When the reaction O-H* + SiMe3(NHSiMe3) → O-SiMe2(NHSiMe3)* + CH4 (first ligand exchange) on amorphous SiO2 with a surface OH density of 4.1 nm⁻² (slab area 1.45 nm² per cell) is calculated with r²SCAN+rVV10 (remark: this method missed its lab check on barriers; one patch of a glass that a learned potential made), the barrier height ΔE‡ referenced to the adsorbed reactant state is 1.55 eV, the barrier height measured from the separated reactants is 0.35 eV, the reverse barrier height measured from the adsorbed product state is 2.46 eV and the maximum rise in energy from any state to a later one on the full reaction and desorption profile is 1.55 eV.
When ZrAl3-type MgPd3 (r2SCAN-relaxed structure) is calculated with DFT (r2SCAN), the ballistic-limit conductance per cross-sectional area, current crossing the (001) plane is 0.398 ×10¹⁵ S/m², the ballistic-limit conductance per cross-sectional area, current crossing the (100) plane is 0.627 ×10¹⁵ S/m², the ballistic-limit conductance per cross-sectional area, current crossing the (110) plane is 0.635 ×10¹⁵ S/m², the ballistic-limit conductance per cross-sectional area, current crossing the (101) plane is 0.620 ×10¹⁵ S/m² and the ballistic-limit conductance per cross-sectional area, current crossing the (111) plane is 0.630 ×10¹⁵ S/m².
When a C atom (bonded to 3 H and N; one of 8 alike) of intact adsorbed Zr(NMe2)4 on bare Ir(111) (coverage 0.98 per nm²) is calculated with PBEsol ΔSCF on r²SCAN+rVV10 geometries (remark: its lab check passed, but had no case like this), the E_B(C 1s) (E_F = 0, calibrated to one experimental line) is 284.62 eV.
When substitutional S at the Ni site 1.7 Å below the Ni/Si-terminated NiSi(111) surface (b < a < c setting, S relaxes off-site) is calculated with RPBE on rescaled rev-vdW-DF2 geometries (remark: the same calculation in rev-vdW-DF2 missed its lab check on pure metals; a host atom moved far off its site; metastable, as the impurity lies lower away from the site), the energy of substituting sulfur from gaseous H2S less H2 for nickel, with the removed atom going to ferromagnetic solid nickel is 1.89 eV and the E_seg (vs. equivalent site 4.0 Å deep, negative when this site is preferred) is -1.46 eV.